First-principles data

DFT-r2SCAN gives a neutral Ni vacancy in Ti3Pt2NiSi3 in P3m1 (36-atom cell, from the pure elements) a formation energy of 2.6 eV. DFT-HSE06 predicts that ordered Ga0.6Al0.4P0.4As0.6 in C2 (remark: doubtful: it includes the strain energy of another functional's geometry) has a formation energy of -0.6 eV/atom. DFT-r2SCAN gives a neutral Pt vacancy (site 3 of 5) in Mg3Pt12Ge in P4/mmm (32-atom cell) a density of states within about 0.4 eV of the Fermi level of 0.641 states/eV per atom. DFT-r2SCAN predicts that Cu5NiCo in C2/c has a net magnetic moment of 0.3 μB/atom. rev-vdW-DF2 gives Ta4GeSi in P4/mcc (remark: doubtful: it includes the strain energy of another functional's geometry) a formation energy of -0.4 eV/atom. DFT-r2SCAN predicts that Rb2PdH4 in I4/mmm has a shear modulus (Hill average) of 6.69 GPa, a Young's modulus (Hill average) of 17.38 GPa, an elastic constant C11 of 21.20 GPa, an elastic constant C12 of 9.63 GPa, an elastic constant C13 of 9.98 GPa and an elastic constant C33 of 29.00 GPa. SevenNet-0 (machine-learned potential) gives Al2Au2U in Cmme (remark: not the ground state) a bulk modulus of 111 GPa. PET-MAD-S 1.6 (machine-learned potential) gives the (101) surface plane of Ga6La in P4/nbm (4.7 Å slab) (remark: doubtful) a surface energy of 0.8 J/m2. DFT-HSE06 gives ordered Mg0.5Cd0.25Zn0.25Se in I-42m a formation energy of -1.1 eV/atom. DFT-PBEsol predicts that a Hg_{Au} center in Zn2AuMg5 in I4/mcm (12.5% Hg substitution) has a density of states within about 0.4 eV of the Fermi level of 0.324 states/eV per atom. optB88-vdW predicts that Au substituting for Zn (site 4 of 5) in Ba2Zn7Al in P-4m2 (7.14% Au) has a density of states within about 0.4 eV of the Fermi level of 0.600 states/eV per atom. OFR2 predicts that Ag2PdMg4 in R-3m has a density of states within about 0.4 eV of the Fermi level of 0.328 states/eV per atom. DFT-PBEsol gives NiPt5Co4 in P4/mmm a volume of 13 Å³/atom. r2SCAN+D3(BJ) gives the (11-20) surface plane of ordered Mg0.2Cd0.2Hg0.6S in R3m (8.3 Å slab) an electron affinity of 4.5 eV. DFT-PBEsol predicts that a (110) thin film of RhMnZr2 (about 11 Å thick, with nickel in place of the outermost manganese) has a work function of 3.9 eV. DFT-r2SCAN predicts that the (11-20) surface plane of niobium gallium carbide in R-3m (4.7 Å slab) has a mean distance to the nearest neighbour of 2.267 Å, a distance between the film's outermost nuclei of 3.036 Å and a shortest distance between two atoms of 2.081 Å. DFT-r2SCAN gives the (001) surface of DyAgTe2 in P-421m (4.7 Å film) (remark: doubtful: the cell isn't fully relaxed) an electron affinity of 5.6 eV. DFT-HSE06 gives an Al_{Ge} center in Rh5Mg2B2Ge in P4/mbm (1 of 4 replaced) a density of states within about 0.4 eV of the Fermi level of 0.160 states/eV per atom. N12 predicts that MgSr2S2I2 in I4/mmm has a mean electron effective mass of 0.43 m_e. DFT-HSE06 gives the (100) surface plane of YBaNO in Pca21 (10.7 Å slab) a calculated smallest direct gap of 1.896 eV. HSE12s predicts that the (010) surface of Y3C in Immm (7.4 Å film) has a work function of 2.6 eV. DFT-PBEsol predicts that a V_{Se}× center (site 3 of 5) in a sheet of ordered PtS0.75Se1.25 (periodic cell with 36 atoms) has a calculated widest gap near the Fermi level of 0.569 eV and a calculated gap between filled and empty levels of 0.569 eV. HISS gives AlCu2Ag in P4mm a density of states within about 0.4 eV of the Fermi level of 0.197 states/eV per atom. DFT-r2SCAN gives As substituting for Ge (site 1 of 2) in Mn3Fe3Ge2 in P-6m2 (1 in 6) (remark: doubtful) a net spin moment of the cell of 55.02 μB.